compound; symmetry; theory; AFM–PM transition temperature T_N [K]; T_MF [K]; θ_CW [K]; total magnon bandwidth W_mag [meV]; maximum magnon propagation speed [km s⁻¹]; slowest magnon speed [km s⁻¹]
LaMnN₃; C2/m; r²SCAN; 980; 2670; 506; 854; 170; 27
Rb₃Cr(OH)₆; R-3c; r2SCAN+U; 1.0; 4.0; -4.0; 0.69; 0.59; 0.09
RbIrF5; C2/c; r²SCAN; 3.2; 4.7; -5.1; 2.5; 1.1; 0.85
Rb₃ZnNi₂F₉; P-3m1; r2SCAN+U; 61; 121; -133; 30; 11; 6.5